Computed values

## gray As, (0001)-plane biaxial strain: -2.4%
PBEsol+D3(BJ) results
remark: doubtful: it relaxed to a cell whose proportions differ from the given one's by over 8%
lowest optical-branch frequency at the BZ center (negative for an imaginary mode): 176.6 cm^-1

## Zn3SSeTe (space group Imm2)
BLYP+D3(BJ) results
lowest optical-branch frequency at the BZ center (negative for an imaginary mode): 41.20 cm^-1

## ReO3 (space group P6/mmm)
HSE06 results
lowest optical-branch frequency at the BZ center (negative for an imaginary mode): 34.60 cm^-1

## rhombohedral Cd2Ni3Y3N2 (space group R-3m)
PET-OMat-S (machine-learned potential) results
lowest optical-branch frequency at the BZ center (negative for an imaginary mode): -32.74 cm^-1

## monoclinic Al3GaBN5 (space group Cm)
PET-OMat-S (machine-learned potential) results
lowest optical-branch frequency at the BZ center (negative for an imaginary mode): -121.1 cm^-1

## trigonal InScS2 (space group P-3m1)
PET-MAD-S 1.6 (machine-learned potential) results
lowest optical-branch frequency at the BZ center (negative for an imaginary mode): -28.75 cm^-1

## stannite ZnAg2GeS4
PET-OMAD-S (machine-learned potential) results
lowest optical-branch frequency at the BZ center (negative for an imaginary mode): 51.96 cm^-1

## tetragonal NiCo3 (space group I4/mmm)
MEAM (force field) results
lowest optical-branch frequency at the BZ center (negative for an imaginary mode): 149.7 cm^-1

## trigonal VSn2Al3Ca3O14 (space group P321)
MACE-MPA-0 (machine-learned potential) results
lowest optical-branch frequency at the BZ center (negative for an imaginary mode): -76.49 cm^-1

## tetragonal SnHgCu2Se4 (space group I-4)
PET-MAD-S 1.6 (machine-learned potential) results
lowest optical-branch frequency at the BZ center (negative for an imaginary mode): 40.03 cm^-1

## monoclinic Au2Ca4S (space group P2_1/m)
MACE-MPA-0 (machine-learned potential) results
lowest optical-branch frequency at the BZ center (negative for an imaginary mode): -85.39 cm^-1

## tetragonal Pt5W (space group P4/mmm)
r²SCAN results
lowest optical-branch frequency at the BZ center (negative for an imaginary mode): 44.11 cm^-1

## orthorhombic Al5Ru2Ni2Si3 (space group Fmm2)
PET-OMat-S (machine-learned potential) results
lowest optical-branch frequency at the BZ center (negative for an imaginary mode): 71.41 cm^-1

## Tl4HClBr2 (space group P2/m)
r²SCAN results
lowest optical-branch frequency at the BZ center (negative for an imaginary mode): -144.4 cm^-1

## hexagonal CoZrSi (space group P6_3mc)
PET-OMat-S (machine-learned potential) results
lowest optical-branch frequency at the BZ center (negative for an imaginary mode): 102.3 cm^-1

## tetragonal Bi2AlSr (space group P4/mmm)
LDA results
lowest optical-branch frequency at the BZ center (negative for an imaginary mode): -54.48 cm^-1

## CuPt-ordered Ga2PAs
PBEsol results
lowest optical-branch frequency at the BZ center (negative for an imaginary mode): 67.38 cm^-1

## tetragonal Ni3Rh2Fe3Mn2 (space group P4/mmm)
PET-OMat-S (machine-learned potential) results
lowest optical-branch frequency at the BZ center (negative for an imaginary mode): 61.06 cm^-1

## tetragonal Pd4MnSc5 (space group P4/mmm)
SevenNet-l3i5 (machine-learned potential) results
lowest optical-branch frequency at the BZ center (negative for an imaginary mode): 38.48 cm^-1

## trigonal CrNa3Br6 (space group P-31c)
r²SCAN results
lowest optical-branch frequency at the BZ center (negative for an imaginary mode): 26.89 cm^-1

## tetragonal WZr4 (space group I4/m)
PBEsol results
lowest optical-branch frequency at the BZ center (negative for an imaginary mode): 93.46 cm^-1

## rhombohedral Zn4SnTe5 (space group R-3m)
PET-OMAD-S (machine-learned potential) results
lowest optical-branch frequency at the BZ center (negative for an imaginary mode): 18.28 cm^-1

## tetragonal CoRu3MoTi3 (space group P4mm)
LDA results
remark: doubtful
lowest optical-branch frequency at the BZ center (negative for an imaginary mode): 77.74 cm^-1

## rhombohedral ZnCr2C (space group R-3m)
SevenNet-0 (machine-learned potential) results
lowest optical-branch frequency at the BZ center (negative for an imaginary mode): 95.57 cm^-1